Calculated properties

HSE06-D3(BJ)//r²SCAN+rVV10 predicts that the reaction O-H* + AlH3(NEtMe2) → O-AlH2(NEtMe2)* + H2 (first ligand exchange) on (101) surface of α-cristobalite SiO2 with 4.9 Q³ silanols per nm² (periodic cell with a 1.63 nm² cross section) (remark: r2SCAN+rVV10 missed its lab check on barriers) has a reaction barrier with respect to the adsorbed initial state of 0.51 eV, a relative energy of the TS (separated reactants = 0) of -0.45 eV and a backward activation energy from the adsorbed product complex of 1.81 eV.

r²SCAN+rVV10 predicts that the etch step (*Ge)(*GeH)2GeBr + HBr(g) → (*GeH)2GeBr2 + *GeH (HBr breaking the Ge-Ge back bond) on Ge(110) surface with each topmost Ge atom bonded to one H atom (periodic slab with a lateral area of 1.36 nm²) (remark: this method missed its lab check on barriers) has an activation energy E_a with respect to the adsorbed reactant state of 1.94 eV, a relative TS energy (separated reactants = 0) of 1.72 eV and a reverse activation energy of 1.94 eV.